First-principles data

At the DFT (r2SCAN) level, cation-deficient wurtzite AlN with 2.08% of cation sites vacant to compensate Zr on 6.25% of cation sites ((0001) film, εxx = εyy = 0%, single SQS cell (Al44Zr3N48), single ferroelectric domain) (remark: not checked against measurements) shows an elastic stiffness coefficient c11 (Voigt notation) of 368 GPa, an elastic stiffness coefficient c12 (Voigt notation) of 141 GPa, an elastic stiffness coefficient c13 (Voigt notation) of 109 GPa, an elastic stiffness coefficient c33 (Voigt notation) of 318 GPa and an elastic stiffness coefficient c44 (Voigt notation) of 114 GPa.